With PBEsol, we obtain for CdHfSi2O7 (space group #5) (-2.4% biaxial strain in the (100) plane) a theoretical band gap of 3.66 eV.
With PBEsol, we obtain for SnC (space group #186) (-3% uniaxial strain along [1-100]) an electron effective mass of 0.10 m_e.
Calculations on TaNiSi (space group #216) with LAK yield a density of states within about 0.2 eV of the Fermi level of 0.647 states/eV per atom and a mean Fermi velocity of 4.081 10⁵ m/s.
Calculations on Be3MgS2Se2 (space group #160) with PBEsol yield a density of 3.247 g/cm³, a mean distance to the nearest neighbour of 2.175 Å, a lattice constant a of 3.634 Å, a lattice constant c of 36.67 Å and a mean distance from the Mg site to its 4 nearest neighbours of 2.471 Å.
Calculations on IrPt (space group #12) (at 6 GPa) with PBE yield a volume of 14.8 Å³/atom.
Calculations on a free-standing 2D crystal of InSe (+1.2% biaxial strain in its plane) with HSE06 yield a theoretical smallest direct gap of 2.057 eV.
With PBE, we obtain for ZrHfN2 (space group #123) (remark: without LO-TO splitting) a highest zone-center phonon of 502 cm-1.
With PBE+U, we obtain for NaYMn2O6 (space group Pmn21) a formation energy of -2.39 eV/atom.